Calculated properties

β-Ti<sub>3</sub>Au in No. 223
functional: r2SCAN+rVV10
density of states N(E) averaged over approximately E<sub>F</sub> ± 0.4 eV: 0.981 states/eV per atom

PbSnO<sub>2</sub>(11-20) in No. 160, 3.8 Å thick layer
functional: DFT-LDA
ionization potential: 5.0 eV

Ga4Te5S in P1
functional: GGA-PBE
longitudinal sound velocity v<sub>l</sub> (polycrystalline): 2.863 km/s
S-wave velocity of the polycrystalline material: 1.708 km/s
elastic Debye temperature θ<sub>D</sub>: 177.9 K

Ga<sub>2</sub>AlP<sub>2</sub>Sb in No. 156, sulfur dopant on a phosphorus site (S<sub>P</sub>) (next to 1 Al and 3 Ga), 1-in-8 replacement
functional: r²SCAN
remark: doubtful: it includes the strain energy of another functional's geometry
ΔE<sub>sub</sub>: 0.3 eV

Ta<sub>2</sub>Te in No. 129, freestanding sheet, number of layers: 1
functional: rev-vdW-DF2
avg. NN distance r<sub>NN</sub>: 2.882 Å
z<sub>max</sub> − z<sub>min</sub> of the atomic positions: 7.729 Å
a-axis lattice constant: 3.448 Å

Al2PSb in P3m1, (11-20) surface, 4.1 Å film
functional: WC
CBM depth below vacuum: 3.7 eV

Al2PAs in P3m1, (11-20) surface, 7.9 Å film
functional: GGA-PBEsol
remark: doubtful: it includes the strain energy of another functional's geometry
E<sub>surf</sub>: 0.8 J/m²

Sc<sub>2</sub>YInAl<sub>2</sub>N<sub>6</sub> in No. 1
functional: PET-OMAD-S (machine-learned potential)
polycrystalline shear modulus in the Voigt-Reuss-Hill approximation: 52.21 GPa
Hill-averaged Young's modulus: 139.9 GPa
highest Gamma-point phonon wavenumber of the calculated cell: 704.9 1/cm
energy of mixing ΔE<sub>mix</sub> (reference states: ScInAlN<sub>3</sub> and ScYAlN<sub>3</sub>, both in space group Cc): 5.908 meV/atom